Crystal	Space group	System	Method	Remark	Result
CuBiF₄	Cmmm	at 12 GPa	revTPSS	doubtful	D(E) averaged from about 0.2 eV below to about 0.2 eV above EF 0.329 states/eV per atom
TiNb₂Mo₅	Cm	-	DFT-LDA	-	D(E) averaged from about 0.2 eV below to about 0.2 eV above EF 0.676 states/eV per atom
NbW₂VSi₅	Cm	-	GGA-PBEsol	-	D(E) averaged from about 0.2 eV below to about 0.2 eV above EF 0.325 states/eV per atom
Ba₂TiTaO₆	P4/mmm	-1% biaxial strain in the (001) plane	RPBE	-	D(E) averaged from about 0.2 eV below to about 0.2 eV above EF 0.238 states/eV per atom
alpha-ZrSi	Pnma	-2.4% biaxial strain in the (001) plane, other dimensions held	GGA-PBEsol	-	D(E) averaged from about 0.2 eV below to about 0.2 eV above EF 0.262 states/eV per atom; strain energy 24.45 meV per atom; average in-plane stress (tensile positive) -9.938 GPa
PdNi3Ag2Sn2	Pm	-	DFT-LDA	-	D(E) averaged from about 0.2 eV below to about 0.2 eV above EF 0.600 states/eV per atom
In4AsSb3	R3m	-	GGA-PBEsol	doubtful	D(E) averaged from about 0.2 eV below to about 0.2 eV above EF 0.038 states/eV per atom
Hf₅CN₄	R-3m	-	GGA-PBE	-	D(E) averaged from about 0.2 eV below to about 0.2 eV above EF 0.304 states/eV per atom
CuAuTe	Cmcm	-	r2SCAN meta-GGA	-	D(E) averaged from about 0.2 eV below to about 0.2 eV above EF 0.221 states/eV per atom
TaSbS5	I4mm	-	optB88-vdW	-	D(E) averaged from about 0.2 eV below to about 0.2 eV above EF 0.440 states/eV per atom
Sr2ScReO6	Fm-3m	+0.75% biaxial strain in the (001) plane	r2SCAN meta-GGA	-	D(E) averaged from about 0.2 eV below to about 0.2 eV above EF 0.285 states/eV per atom
Pt4SiPb3	Pm	-	TPSS	-	D(E) averaged from about 0.2 eV below to about 0.2 eV above EF 0.380 states/eV per atom
MnNiH4	Cmmm	-	vdW-DF-C09	-	D(E) averaged from about 0.2 eV below to about 0.2 eV above EF 0.213 states/eV per atom; spin polarization around the Fermi energy -13.50 %; highest spin moment of any atom 3.022 Bohr magnetons
Cu₂InSn	P4/mmm	on the lattice of Ag2InSn	GGA-PBEsol	doubtful	D(E) averaged from about 0.2 eV below to about 0.2 eV above EF 0.385 states/eV per atom
Ni₂Cu₃Al₃	P4mm	-	GGA-PBEsol	-	D(E) averaged from about 0.2 eV below to about 0.2 eV above EF 0.402 states/eV per atom
RhCo₃	Pmm2	+3% uniaxial strain along [001]	GGA-PBE	-	D(E) averaged from about 0.2 eV below to about 0.2 eV above EF 1.071 states/eV per atom; mean Fermi velocity ⟨vF⟩ 2.811 10⁵ m/s; spin polarization around the Fermi energy -34.51 %; highest spin moment of any atom 1.782 Bohr magnetons; strain energy 8.324 meV per atom; uniaxial stress σ (positive in tension) 7.420 GPa